Calculated properties

CsRb$_{2}$OsO$_{4}$ [I$\bar{4}$m2, tetragonal] by r2SCAN → atomic volume 21.2 A^3/atom
Sc$_{2}$NiPd [P4/mmm, tetragonal] by r2SCAN → atomic volume 16.8 A^3/atom
TlFe$_{2}$AuI$_{8}$ [C2/m, monoclinic] by r²SCAN+U+rVV10 → atomic volume 39.4 A^3/atom
HoSe$_{2}$ [P4/nmm, tetragonal] by r2SCAN → atomic volume 22.5 A^3/atom
Er5Bi3 [Pnma] by r²SCAN+rVV10 → atomic volume 28.0 A^3/atom
Sr$_{2}$Au$_{4}$In$_{3}$ [Cmce, orthorhombic] by r2SCAN → atomic volume 24.2 A^3/atom
CoNiRh$_{2}$ [I$\bar{4}$m2, tetragonal] by r2SCAN → atomic volume 12.6 A^3/atom
AcCH [C2/m, monoclinic] by r2SCAN → atomic volume 18.3 A^3/atom
Ca$_{2}$PtCuN [P4/mmm, tetragonal] by r2SCAN → atomic volume 17.6 A^3/atom
V$_{5}$CrMn$_{6}$ [Immm, orthorhombic] by r2SCAN → atomic volume 13.5 A^3/atom
BSF [Amm2] by r²SCAN+rVV10 → atomic volume 16.9 A^3/atom
Sr$_{2}$SeF$_{2}$ [I4/mmm, tetragonal] by r2SCAN → atomic volume 20.6 A^3/atom
La$_{2}$RhTl$_{8}$ [P4/mmm, tetragonal] by r2SCAN → atomic volume 27.0 A^3/atom
Sc$_{6}$CuIn$_{5}$ [Cmmm, orthorhombic] by r2SCAN → atomic volume 21.4 A^3/atom
MgPd$_{4}$Pt$_{2}$ [C2/m, monoclinic] by r2SCAN → atomic volume 15.1 A^3/atom
V12PdGa3 [Pmmm] by r2SCAN → atomic volume 13.7 A^3/atom